Simulation summary

Formula, Space group, Case, Theory, Remark, Energy of substitution [eV]
ZrSiC2, "P3m1, #156", "substitutional P impurity at the C site (P_C) (site 6 of 6), site fraction 1/18", DFT (PBE), doubtful: it includes the strain energy of another functional's geometry, -0.90
TlInP2S7, "C2, #5", "substitutional As impurity at the P site (As_P), site fraction 1/6", r2SCAN meta-GGA, doubtful: it includes the strain energy of another functional's geometry, 1.11
α-tantalum hemicarbide, "P-3m1, #164", "substitutional W impurity at the Ta site (W_Ta), site fraction 1/18", PET-MAD-S 1.6 (machine-learned potential), -, 0.96
MnBi2Se2Te2, "P1, #1", "substitutional S impurity at the Se site (S_Se) (next to 3 Bi), site fraction 1/8", SevenNet-0+D3(BJ) (machine-learned potential), -, 0.03
YScTa2O8, "P2, #3", "substitutional Nb impurity at the Ta site (Nb_Ta) (site 1 of 2), site fraction 1/4", optB88-vdW, doubtful: it includes the strain energy of another functional's geometry, 0.78
ordered SnGe0.5Si1.5N4, "Pm, #6", "substitutional Sb impurity at the Si site (Sb_Si) (site 3 of 3), site fraction 1/6", MACE-MPA-0 (machine-learned potential), -, 3.99
SnGe2N4, "Imma, #74", "substitutional C impurity at the N site (C_N) (next to 3 Ge and 1 Sn), site fraction 1/16", DFT (PBE), doubtful: it includes the strain energy of another functional's geometry, 2.59
TaSe2, -, "Bi substituting for Se in a sheet, 1 in 24", DFT (PBE), -, 1.82
SiO2, R32, "Bi substituting for Si, 1 in 9", LAK, doubtful: it includes the strain energy of another functional's geometry, 7.68
ordered W0.25Mo0.75S2, "P-6m2, #187", "substitutional Nb impurity at the W site (Nb_W), site fraction 1/4", PBE+D3(BJ), -, -0.64
3C-silver, -, "Au at a substitutional site (Au_Ag), site fraction 1/27", DFT (PBEsol), -, -0.20
GeSi5, I-4m2, "B substituting for Si (site 1 of 3), 1 in 25", DFT-LDA, doubtful: it includes the strain energy of another functional's geometry, 0.86
ordered LiCd0.5Zn0.5P, "R3m, #160", "substitutional Pd impurity at the Zn site (Pd_Zn), in-plane biaxial strain of +2%, (0001) orientation (pseudocubic {111}), 1-in-4 substitution", r²SCAN+rVV10, doubtful: it includes the strain energy of another functional's geometry, 0.87
B3N2P, "P3m1, #156", "substitutional C impurity at the N site (C_N) (site 2 of 2), site fraction 1/8", DFT (PBEsol), -, 1.08
CsCl-type FeCo, -, "substitutional Ni impurity at the Fe site (Ni_Fe), site fraction 1/16", PET-OMat-S (machine-learned potential), -, 0.20
tetragonal zirconium oxysulfide, "P4/nmm, #129", "substitutional Sc impurity at the Zr site (Sc_Zr), site fraction 1/8", DFT (PBE), doubtful: it includes the strain energy of another functional's geometry, 0.91